crystal  space group  functional  result
Ba(NH3)2Se2  P-1  r2SCAN+rVV10  nearest-neighbour bond length d(N–H) 1.02 Å; shortest Se–Se distance 2.38 Å; nearest-neighbour bond length d(Ba–N) 3.01 Å
YPuO2Te  I4mm  r2SCAN shifted to the HSE06 gap  long-wavelength index of refraction 2.50; ε_∞ 6.27; 589 nm refractive index 2.78; zero-frequency electronic birefringence Δn(0) 0.236; refractive-index anisotropy at 589 nm 0.418; photon energy hν at the 1 per micron onset of direct absorption 2.31 eV
Sc2MgCoC  P4/mmm  DFT (r2SCAN)  ε″ (interband, 0.5 eV) 39; ε″ (interband, 0.75 eV) 50; ε″ (interband, 1 eV) 28; ε″ (interband, 1.25 eV) 21; ε″ (interband, 1.5 eV) 17; ε″ (interband, 2 eV) 17
Mg3V5O4(BO3)4  P1  r2SCAN+U  maximum sphere-projected spin moment 1.99 Bohr magnetons